{"compound": "rhombohedral In2Al2As3Sb", "space_group": "R3m, rhombohedral", "method": "PET-OMat-S (machine-learned potential)", "bulk modulus K [GPa]": 51}
{"compound": "monoclinic Mg2LiAlSe4", "space_group": "Cm, monoclinic", "method": "MACE-MPA-0 (machine-learned potential)", "bulk modulus K [GPa]": 39}
{"compound": "VIrPb", "space_group": "F-43m", "method": "GGA-PBEsol", "bulk modulus K [GPa]": 165}
{"compound": "triclinic Ga4Se2TeS3", "space_group": "P1, triclinic", "method": "GGA-PBEsol", "bulk modulus K [GPa]": 32}
{"compound": "orthorhombic CsMgAgTe2", "space_group": "Cmme, orthorhombic", "method": "optPBE-vdW", "bulk modulus K [GPa]": 16}
{"compound": "rhombohedral Pd4AgAu3", "space_group": "R-3m, rhombohedral", "method": "SevenNet-l3i5 (machine-learned potential)", "bulk modulus K [GPa]": 148}
{"compound": "tetragonal Cd3Zn2SeTe4", "space_group": "I-4m2, tetragonal", "method": "GGA-PBEsol", "bulk modulus K [GPa]": 47}
{"compound": "MgRh2In", "space_group": "P4/mmm", "method": "GGA-PBEsol", "bulk modulus K [GPa]": 156}